Computed values

Compound & Functional & Remark & Result & observed \\
\hline
Pm$\bar{3}$m ScPt(110) contact on Fm$\bar{3}$m Na$_{2}$O(110), lattice match 4 & r2SCAN+rVV10 with HSE06 band edges & this method failed a lab check: a barrier's change between two metals on one substrate & n-type barrier height 0.123 eV; p-type barrier height 3.47 eV & - \\
YSb on Si(110) & r2SCAN with HSE06 band edges & this method failed a lab check: a barrier's change between two nitrides or other such compounds on Si or Ge & n-type barrier height 0.737 eV; p-type barrier height 0.382 eV & - \\
amorphous AlLaO3 on GaN & r2SCAN with hybrid band edges & a learned potential made the glass; this method failed a lab check: barrier for electrons & conduction band offset (AlLaO$_{3}$ relative to GaN) 2.09 eV & - \\
Mo/GaP(001) interface & r2SCAN with HSE06 band edges & this method failed a lab check: a barrier's change between two contacts on one III–V crystal; this method failed a lab check: a barrier's change between two nitrides or other such compounds on Si or Ge & n-type barrier height 1.22 eV; p-type barrier height 1.01 eV & Mo on GaP: Schottky barrier for electrons = 1.13 eV (300 K, n-type, highest reported value) \\
Pm-3m FeCo(110) on Pnma MoO3(100) & r2SCAN+rVV10 with HSE06 band edges & this method failed a lab check: a barrier's change between two metals on one substrate & n-type barrier height 0.225 eV; p-type barrier height 2.98 eV & - \\
TiO2-terminated SrTiO$_{3}$(001) (cubic perovskite structure) covered by Sb(0001) & r2SCAN+rVV10 with HSE06 band edges & - & n-type barrier height 1.13 eV & - \\
P6$_{3}$/mmc Sr(10$\bar{1}$0) contact on F$\bar{4}$3m InP(110), lattice match 4 & r2SCAN+rVV10 with HSE06 band edges & this method failed a lab check: a barrier's change between two metals on one substrate & n-type barrier height 0.0704 eV; p-type barrier height 1.31 eV & - \\
TiC/GaP(001) interface & r2SCAN with HSE06 band edges & this method failed a lab check: a barrier's change between two contacts on one III–V crystal; this method failed a lab check: a barrier's change between two nitrides or other such compounds on Si or Ge & n-type barrier height 0.963 eV; p-type barrier height 1.27 eV & - \\
P4/mbm V$_{3}$B$_{2}$(100) contact on Pnma CaSc$_{2}$O$_{4}$(100) & r2SCAN+rVV10 with HSE06 band edges & this method failed a lab check: a barrier's change between two metals on one substrate & n-type barrier height 1.31 eV; p-type barrier height 3.88 eV & - \\
I4/mcm Ta2Si(101) on P4/nmm BiOI(001) & r2SCAN+rVV10 with HSE06 band edges & this method failed a lab check: a barrier's change between two metals on one substrate & n-type barrier height -0.671 eV; p-type barrier height 2.68 eV & - \\
Sn(100) on ZrO2(101) (tetragonal zirconia structure) & r2SCAN+rVV10 with HSE06 band edges & - & n-type barrier height 1.41 eV & - \\
Im$\bar{3}$m Ta(110) contact on F$\bar{4}$3m GaAs(110) & r2SCAN+rVV10 with HSE06 band edges & this method failed a lab check: a barrier's change between two metals on one substrate & n-type barrier height 0.346 eV; p-type barrier height 0.960 eV & Ta on GaAs: Schottky barrier for electrons = 0.86 eV (298 K, sputtered contact, as-deposited, heavily doped n-type, C-V) \\
Fm$\bar{3}$m Co$_{2}$MnGe(100) contact on P2$_{1}$/c Ca$_{3}$WO$_{6}$(001) & r2SCAN+rVV10 with HSE06 band edges & this method failed a lab check: a barrier's change between two metals on one substrate & n-type barrier height 0.314 eV; p-type barrier height 4.31 eV & - \\
Pd$_{2}$Ge/SiGe(001) interface & r2SCAN with HSE06 band edges & - & n-type barrier height 0.748 eV; p-type barrier height 0.286 eV & - \\
Pm$\bar{3}$m NiAl(110) contact on P$\bar{3}$m1 La$_{2}$O$_{3}$(0001), lattice match 4 & r2SCAN+rVV10 with HSE06 band edges & this method failed a lab check: a barrier's change between two metals on one substrate & n-type barrier height 2.06 eV; p-type barrier height 3.21 eV & - \\
P6$_{3}$/mmc Ti$_{2}$AlC(0001) contact on Imm2 SrSi$_{6}$N$_{8}$(010) & r2SCAN+rVV10 with HSE06 band edges & this method failed a lab check: a barrier's change between two metals on one substrate & n-type barrier height 1.75 eV; p-type barrier height 2.69 eV & - \\
KBr(001) (rock salt structure) covered by Ag(111) & r2SCAN+rVV10 with HSE06 band edges & - & n-type barrier height 2.47 eV & Ag on KBr: Schottky barrier for electrons = 4.3 eV (single crystal, evaporated Ag on cleaved face, Fowler plot, internal photoemission) \\
Pd$_{2}$Si/BP(001) interface & r2SCAN with HSE06 band edges & this method failed a lab check: a barrier's change between two contacts on one III–V crystal; this method failed a lab check: a barrier's change between two nitrides or other such compounds on Si or Ge & n-type barrier height 1.45 eV; p-type barrier height 0.496 eV & - \\
I4/mmm NbGa$_{3}$(001) contact on Fm$\bar{3}$m Be$_{2}$C(111) & r2SCAN+rVV10 with HSE06 band edges & this method failed a lab check: a barrier's change between two metals on one substrate & n-type barrier height 1.17 eV; p-type barrier height 0.734 eV & - \\
P$\bar{4}$2$_{1}$c Pd$_{4}$S(100) contact on Pbam Ca$_{2}$SnO$_{4}$(010) & r2SCAN+rVV10 with HSE06 band edges & this method failed a lab check: a barrier's change between two metals on one substrate & n-type barrier height 1.27 eV; p-type barrier height 3.21 eV & - \\
Fm-3m Ag(110) on Pm-3m Ca3PN(110) & r2SCAN+rVV10 with HSE06 band edges & this method failed a lab check: a barrier's change between two metals on one substrate & n-type barrier height 1.37 eV; p-type barrier height 0.252 eV & - \\
Fm$\bar{3}$m ScS(100) contact on Pnma CaMnO$_{3}$(010) & r2SCAN+rVV10 with HSE06 band edges & this method failed a lab check: a barrier's change between two metals on one substrate & n-type barrier height -0.393 eV; p-type barrier height 2.30 eV & - \\
P$\bar{6}$m2 TaN(10$\bar{1}$0) contact on P$\bar{3}$m1 CaMg$_{2}$Bi$_{2}$(0001), lattice match 2 & r2SCAN+rVV10 with HSE06 band edges & this method failed a lab check: a barrier's change between two metals on one substrate & n-type barrier height 1.15 eV & - \\
Ag on Si(111) & r2SCAN with HSE06 band edges & - & n-type barrier height 0.670 eV; p-type barrier height 0.449 eV & Ag on Si: Schottky barrier for electrons = 0.66 eV ((100) face, n-type), Schottky barrier for holes = 0.54 eV (300 K) \\